First-principles data

At the PET-OMat-S+D3(BJ) (machine-learned potential) level, a neutral Au-site vacancy (V_Au) in GaAuSe₂ [Cc] (32-atom cell, from the pure elements) shows an energy of formation of 0.29 eV. According to r²SCAN, neutral antisite In on the Ga sublattice (In_Ga) (site 2 of 2) in GaInScN₃ [C2] (36-atom cell, from the pure elements) has an energy of formation of 0.53 eV. According to PBEsol, a neutral Na-on-Ag antisite in K2NaAg3C6N6 [P-31m] (36-atom cell, from the pure elements) has an energy of formation of -1.25 eV. At the PBEsol level, a neutral P-on-Na antisite in Na2TlPS4 [I-42m] (32-atom cell, from the pure elements) shows an energy of formation of 3.80 eV. According to PET-OMat-S (machine-learned potential), neutral antisite Ge on the Nb sublattice (Ge_Nb) (site 2 of 4) in Nb₈Ti₂Ge₃Si₃ [P1] (32-atom cell, from the pure elements) has an energy of formation of 1.76 eV. At the PBEsol level, neutral antisite Ga on the As sublattice (Ga_As) (site 4 of 4) in Ga₃B₅N₄As₄ [Cm] (32-atom cell, from the pure elements) shows an energy of formation of 0.02 eV. At the r2SCAN+SOC level, neutral antisite Ta on the Te sublattice (Ta_Te) (site 2 of 3) in W₃TaS₅Te₃ [Pm] (24-atom cell, from the pure elements) (remark: doubtful: it includes the strain energy of another functional's geometry) shows an energy of formation of 2.82 eV. According to LDA, a neutral native In interstitial (Inᵢ) in InK₂CsCl₆ [R3] (40-atom cell, from the pure elements) (remark: doubtful: it includes the strain energy of another functional's geometry) has an energy of formation of 1.01 eV. At the HSE06 level, a neutral H-site vacancy (V_H) in AcLiSbH [P3m1] (32-atom cell, from the pure elements) (remark: doubtful: it includes the strain energy of another functional's geometry) shows an energy of formation of 0.97 eV. At the HSE06 level, a neutral native N interstitial (Nᵢ) in CrTi₂CN₂ [Immm] (30-atom cell, from the pure elements) (remark: doubtful: it includes the strain energy of another functional's geometry) shows an energy of formation of 4.00 eV. According to SCAN+rVV10, a neutral C-site vacancy (V_C) (next to 1 Mo and 3 Si) in MoW₂SiC₄ [P3m1] (32-atom cell, from the pure elements) (remark: doubtful: it includes the strain energy of another functional's geometry) has an energy of formation of 1.96 eV. According to rev-vdW-DF2, a neutral Zr-on-At antisite in ZrVAt6 [P-31m] (24-atom cell, from the pure elements) has an energy of formation of 3.47 eV. At the PBEsol level, a neutral Ag-site vacancy (V_Ag) (site 1 of 2) in Ag₂BaGeSeTe₃ [P1] (32-atom cell, from the pure elements) shows an energy of formation of 0.38 eV. At the HSE06+D3(BJ) level, a neutral interstitial Xe atom (Xeᵢ) in Al₂Mg₂Se₃Te₂ [P3̄m1] (63-atom cell, from the pure elements) (remark: doubtful: it includes the strain energy of another functional's geometry) shows an energy of formation of 2.84 eV. At the PBEsol level, a neutral Al-site vacancy (V_Al) (site 8 of 9) in Al₉CuNiPt₄ [Cm] (45-atom cell, from the pure elements) (remark: doubtful) shows an energy of formation of 2.11 eV. At the r2SCAN+D3(BJ)-ATM level, a neutral Sc vacancy (site 4 of 4) in Sc4In2AlN7 [Cm] (42-atom cell, from the pure elements) shows an energy of formation of 9.77 eV. According to vdW-DF-C09, a neutral Ba-site vacancy (V_Ba) in NiIrBaAs₂ [I4̄m2] (25-atom cell, from the pure elements) (remark: doubtful: it includes the strain energy of another functional's geometry) has an energy of formation of 3.49 eV. According to OFR2, neutral antisite Cd on the Te sublattice (Cd_Te) (next to 2 Cd and 4 Mg) in CdMgTe₂ [C2/m] (48-atom cell, from the pure elements) (remark: doubtful: it includes the strain energy of another functional's geometry) has an energy of formation of 1.36 eV. At the mBEEF level, a neutral As-site vacancy (V_As) (site 3 of 6) in In₇As₆Sb [P1] (28-atom cell, from the pure elements) (remark: doubtful: it includes the strain energy of another functional's geometry) shows an energy of formation of 2.65 eV. According to r2SCAN+rVV10, neutral antisite Ni on the Ag sublattice (Ni_Ag) in Sn₂NiCu₃Ag₂ [Pmm2] (32-atom cell, from the pure elements) has an energy of formation of -0.32 eV. At the rVV10 level, a neutral Se-site vacancy (V_Se) (site 1 of 8) in TiZrHf₂Se₈ [P3m1] (36-atom cell, from the pure elements) shows an energy of formation of 3.44 eV. According to LDA, a neutral interstitial O atom (Oᵢ) in AgLa₂Si₃ [P6̄m2] (24-atom cell, from the pure elements) has an energy of formation of -4.15 eV. According to r2SCAN+rVV10, neutral antisite Zr on the vanadium sublattice (Zr_V) in VZrO₄ [P2/c] (24-atom cell, from the pure elements) (remark: doubtful: it includes the strain energy of another functional's geometry) has an energy of formation of -2.51 eV. According to r²SCAN, neutral antisite Pt on the Sn sublattice (Pt_Sn) in SnPt₆Ti [P4/mmm] (32-atom cell, from the pure elements) has an energy of formation of 1.38 eV.